Computed values

At the DFT (r2SCAN) level, orthorhombic ordered Ta1.5Nb0.5Au (Fmm2) shows a mean atomic volume of 18.2 Å³/atom.
At the DFT (r2SCAN) level, a freestanding sheet of BiSb3SeTe5 (remark: doubtful) shows an ionization potential (IP) of 5.19 eV.
According to DFT (r2SCAN), a (100) slab of CsCdAs (cesium cadmium arsenide) (about 9 Å thick, orientation given in the ordered crystal's axes, with bismuth in place of the outermost arsenic) has an ionization potential (IP) of 2.79 eV.
According to r²SCAN+SOC, a neutral Rh vacancy in RhPd2Cu9 (P4/mmm) (48-atom cell) has a DOS near E_F (about ±0.4 eV) of 0.482 states/eV per atom.
At the DFT (PBEsol) level, the (100) tetragonal Sc5SiTe4 surface (I4/m) (d_slab = 4.5 Å) shows a specific surface energy of 0.87 J m-2.
At the DFT (PBEsol) level, tetragonal ScGeSb (P4/nmm) (remark: doubtful) shows a DOS near E_F (about ±0.4 eV) of 0.662 states/eV per atom.
According to rev-vdW-DF2, monoclinic ordered TiSe0.5S2.5 (Pm) has a mixing energy relative to TiS3 and TiSe3 in the P21/m structure of 2.146 meV atom⁻¹.
According to hybrid DFT (HSE06), the (100) surface of TiTa2Ge2 (P4/mbm) (13.4 Å film) has a DOS near E_F (about ±0.2 eV) of 0.390 states/eV per atom.
At the hybrid DFT (HSE06) level, a Sb-for-Al substitution (SbAl) (12-fold site) in epsilon-Fe5Al8 (on 1 of 16 sublattice sites) shows a DOS near E_F (about ±0.4 eV) of 0.265 states/eV per atom, a spin polarization around the Fermi energy of -0.12 % and a maximum local spin moment of 2.620 μB.
According to r²SCAN+D3(BJ)-ATM, a (010)-oriented surface of orthorhombic MgRhSi2 (magnesium rhodium silicide) (Cmcm) (d_slab = 8.9 Å) has a specific surface energy of 1.43 J m-2.
According to DFT (r2SCAN), Zn substituting for Ga (site 3 of 6) in Ga6P5Sb (P3m1) (1 in 18) has a lattice parameter a of 3.899 angstrom, a unit cell dimension c of 19.57 angstrom, an average distance from the dopant site to its 4 nearest neighbors of 2.375 angstrom and an atomic volume change ΔΩ/Ω_0 of -0.475 %.
At the DFT (r2SCAN) level, the neutral vanadium vacancy (Vac_V) (next to 4 V and 4 W) in cubic intermetallic V3W (Fm-3m) (32 atoms per supercell) shows a DOS near E_F (about ±0.4 eV) of 1.248 states/eV per atom.
At the PBEsol0 level, neutral interstitial vanadium in monoclinic ScVP2O8 (C2/m) (36 atoms per supercell) shows a calculated widest gap in the density of states around E_F of 1.986 eV, a calculated HOMO-LUMO gap of 0.826 eV, a net spin magnetic moment per cell of 11 μB and a maximum local spin moment of 2.331 μB.
According to hybrid DFT (HSE06), the neutral O vacancy (VO) (5-fold site) in cubic Mg6NiO8 (magnesium nickel oxide) (Fm-3m) (60 atoms per supercell) has a calculated HOMO-LUMO gap of 1.496 eV.
According to HSE12s, a (110)-oriented surface of orthorhombic Sr3Cu2Ge3 (strontium copper germanide) (Cmcm) (d_slab = 7.9 Å) has a work function of 2.96 eV.
At the hybrid DFT (HSE06) level, orthorhombic ordered Mg0.125Hg0.125Zn0.75S0.5Se0.5 (Fmm2) shows a D_calc of 4.883 g/cm^3, a nearest-neighbor distance averaged over all atoms of 2.421 angstrom, a lattice parameter a of 7.950 angstrom, a b-axis length of 7.983 angstrom, a unit cell dimension c of 22.75 angstrom and an average bond length from Hg to its 4 closest atoms of 2.596 angstrom.